Computed values

compound; system; functional; remark; length of the Si–O bond [Å]; minimum bond distance r_min(Si–C) [Å]; maximum Si–C bond length [Å]; Si–Si bond length to the adsorbate [Å]
silylated SiO2 (α-cristobalite, (101) face) with 2.4 –OSi(CH₃)₃ and 2.4 residual OH per nm²; "surface Si atom (bonded to O and 2 C, and to Si of the adsorbate; 1.4 Å below the adsorbate-free surface's top heavy atom) beside reacted SiF2 (turned into CH3F2Si (with CH3 from the slab, on Si)), surface coverage 0.61 nm⁻²"; r2SCAN+rVV10; "one of several forms of this termination; other products may be lower"; 1.67; 1.86; 1.87; 2.37